formula  case  method  remark  result
AlH2 adsorbed on the Al/Ir termination of IrAl(110)  -  r2SCAN+rVV10//rev-vdW-DF2  the same calculation in rev-vdW-DF2 missed its lab check; a bond is so stretched that an adsorbate may be little more than its pieces  formation energy with respect to solid Al and gas-phase H2 -2.22 eV
H interstitial near the SiO2/4H-SiC(1-100) interface  2.9 Å into the 4H-SiC from interface 1, bonded to 1 C + 1 Si at charge +1, bonded to 3 Si at charge -1, Fermi level at the VBM of 4H-SiC, against H2 molecules  HSE06  one site in one model; its depth differs with its charge; not checked against measurements  defect formation energy in charge state -1 4.21 eV
MoCl2 adsorbed on Si-terminated Mo3Si(110)  -  r2SCAN+rVV10//rev-vdW-DF2  the same calculation in rev-vdW-DF2 missed its lab check  formation energy referenced to solid Mo and gas-phase HCl and H2 -2.13 eV
CCHCHC adsorbed on the Ir (111) facet  -  rev-vdW-DF2  this method missed its lab check  E_form using CH4 gas and H2 gas as references 3.77 eV